[r²SCAN + a Boltzmann size-effect model] orthorhombic CaAg₂ (space group Imma), (011) top surface, current in that plane and perpendicular to [100], single crystal with fully diffuse surfaces (remark: not checked against measurements; its bulk resistivity comes from a calculation that missed its lab check): ρ(295 K) of a square wire, w = h = 5 nm = 40.8 μΩ-cm, ρ(295 K) of a square wire, w = h = 10 nm = 25.3 μΩ-cm, ρ(295 K) of a square wire, w = h = 20 nm = 17.2 μΩ-cm